formula & case & theory & remark & rising-edge energy at 0.25 Mb in the O K-edge absorption spectrum [eV] & intensity-weighted mean energy of the O K-edge absorption (528–548 eV) [eV] & E$_{peak}$ (O K-edge XAS, peak 1 of 2) [eV] & hν at the 2nd of 2 O K-edge absorption maxima [eV] \\
\hline
amorphous In2O3 & O atom (neighbours In at 2.07 Å (which has 5 O), In at 2.08 Å (6 O), In at 2.14 Å (6 O)), defect-free, quenched sample 2, 1 eV broadening, energy scale calibrated to ZnO's measured peak & r²SCAN with half a core hole & such values missed their lab check; a learned potential made the glass & 531.23 & 538.31 & 534.0 & 538.0 \\